Computed values

[ωB97X-D3(BJ)] gaseous NbF5(AsH3), name: (arsine)pentafluoroniobium: widest F–Nb–F angle = 160 degrees